OH-terminated amorphous HfO2 (6.7 OH nm⁻²), surface O atom (bonded to 4 Hf; 3.5 Å below the surface's top heavy atom) by r2SCAN ΔSCF on r2SCAN+rVV10 geometries (remark: its lab check passed, but had no case like this; one small patch, and a learned potential made the glass) → core-level O 1s binding energy (from the vacuum level, calibrated to one measured line) 533.94 eV, core-level O 1s binding-energy shift (relative to the substrate's own line) -0.41 eV, initial-state part of the O 1s shift (relative to the substrate's own line) -0.42 eV, final-state (screening) part of the O 1s shift (relative to the substrate's own line) 0.01 eV
amorphous phase of InGaZnO4 (3 K/ps quench), O atom (bonded to 1 In, 1 Ga and 2 Zn at 1.83 to 2.13 Å), undefected host, quenched structure no. 5 by HSE06 on r2SCAN geometries (remark: such values missed their lab check; a learned potential made the glass; the sign means little, as η is near 1) → quadrupole coupling C_Q of ¹⁷O 2.60 MHz